Formula; Space group; Method; Density of states within about 0.4 eV of the Fermi level [states/eV per atom]
hexagonal Hf2S; #194; PW91; 0.423
R8 Ge; #148; GFN1-xTB (tight binding); 0.146